ordered Cd<sub>0.5</sub>Zn<sub>0.5</sub>O (I-42d), neutral missing Cd atom, simulation box of 32 atoms by N12-SX -> calculated gap between the highest occupied and lowest unoccupied levels 0.967 eV, net spin magnetic moment per cell 2 μ_B, maximum spin magnetic moment on a single atom 0.409 μ_B
Ni5GaSe2, neutral Se vacancy in a sheet, 32-atom cell by r2SCAN -> calculated gap between the highest occupied and lowest unoccupied levels 0.000 eV
ordered Mg<sub>0.5</sub>Cd<sub>0.25</sub>Zn<sub>0.25</sub>O (P-4m2), neutral missing Zn atom, simulation box of 32 atoms by PBEsol+D3(BJ) -> calculated gap between the highest occupied and lowest unoccupied levels 0.190 eV
LaCu<sub>4</sub>In (F-43m), Y replacing La, x_Y = 25% by TASK -> calculated gap between the highest occupied and lowest unoccupied levels 0.000 eV
CdSe (Fm-3m), Pb replacing Cd, 1 out of 16 by HSE06 -> calculated gap between the highest occupied and lowest unoccupied levels 0.000 eV
VMn2Se3 (Pm) by rVV10 -> calculated gap between the highest occupied and lowest unoccupied levels 0.000 eV
ordered Sn<sub>0.1875</sub>Ge<sub>0.1875</sub>Si<sub>0.625</sub> (Cm), In replacing Ge (site 1 of 3), 1 out of 6 by LDA -> calculated gap between the highest occupied and lowest unoccupied levels 0.000 eV
K<sub>2</sub>MgH<sub>4</sub>Cr<sub>2</sub>O<sub>10</sub> (P-1), Br replacing O (site 3 of 5), 1 out of 20 by HSE06 -> calculated gap between the highest occupied and lowest unoccupied levels 2.507 eV, net spin magnetic moment per cell 1 μ_B, maximum spin magnetic moment on a single atom 0.805 μ_B